Calculations on BaV3O8 (P21/m, No. 11) with DFT-r2SCAN yield a largest single-site spin moment (m_max) of 0.866 μ_B.